{"formula": "Sc2Pt8As", "sg": "P4/mmm", "case": "P substituting for As, 1 in 4", "xc": "r²SCAN", "electronic DOS in a window of about ±0.4 eV centered on the Fermi energy [states/eV per atom]": 0.391}
{"formula": "Ta2TiSi3C6", "sg": "P3m1", "xc": "HSE03+SOC", "electronic DOS in a window of about ±0.4 eV centered on the Fermi energy [states/eV per atom]": 0.260}
{"formula": "Y2PtSi3", "sg": "Fmmm, No. 69", "xc": "OFR2", "electronic DOS in a window of about ±0.4 eV centered on the Fermi energy [states/eV per atom]": 0.350}
{"formula": "Hf2Zr4CN5", "sg": "Pmmm, No. 47", "case": "S dopant on a N site (S_N) (site 1 of 3), on 1 of 20 sublattice sites", "xc": "r2SCAN+D3(BJ)", "electronic DOS in a window of about ±0.4 eV centered on the Fermi energy [states/eV per atom]": 0.308}